Calculated properties

Within PBEsol, the VCr3B3C (010) surface (space group Amm2) (5.9 Å thick layer) (remark: doubtful) is found to have a WF of 4.6 eV.

Within r²SCAN, the Co2GeSi (001) surface (space group P2_1) (13.5 Å thick layer) is found to have a WF of 4.6 eV.

Within AM05, the body-centered cubic W (111) surface (10.1 Å thick layer) is found to have a WF of 4.2 eV. Experimentally, it has a work function of 4.6 eV ((111) face, clean substrate before CO adsorption).

Within LDA, the MnSe (001) surface (space group Fm-3m) (10.2 Å thick layer) is found to have a WF of 4.3 eV.